DFT results

bare monoclinic HfO2(001), surface Hf atom (bonded to 6 O, and to C of the adsorbate; 1.2 Å below the adsorbate-free surface's top heavy atom) beside intact adsorbed CO, coverage 0.95 per nm² / r2SCAN+rVV10 (remark: the surface is metastable, as it has a lower form; a bond of the surface opens) / shortest bond length Hf-O 1.99 Å / longest bond length Hf-O 2.28 Å / bond length Hf-C (to the adsorbate) 2.23 Å